DFT results

Calculations on Li2C6H4O8S2·2H2O [P-1] with r²SCAN+rVV10 (remark: without LO-TO splitting) yield a top optical phonon of 3552 cm-1.